First-principles data

Cu_2 on Cl-terminated Si(100)-(2×1), one Cl per dimer atom (most stable configuration found, no reaction with the surface) was studied in r2SCAN+rVV10 (remark: this method missed its lab check; an atom lies within the surface; rests on an intact structure that is metastable against reacting with the surface), where its Eb = [n E_adatom/slab − E_cluster/slab − (n − 1) E_slab]/n equals 0.33 eV, its energy to remove one atom from the cluster as an isolated adatom equals 0.67 eV, its formation energy per metal atom (reference: bulk metal) equals 1.59 eV and its mean adsorption energy per atom relative to free atoms (positive = exothermic) equals 2.55 eV.
a 2-atom Sn cluster on α-cristobalite SiO2(101) with 4.9 F per nm² (lowest form found, unreacted with the surface) was studied in PBEsol (remark: the same calculation in r2SCAN+rVV10 missed its lab check), where its Eb = [n E_adatom/slab − E_cluster/slab − (n − 1) E_slab]/n equals 1.30 eV and its energy to remove one atom from the cluster as an isolated adatom equals 2.61 eV.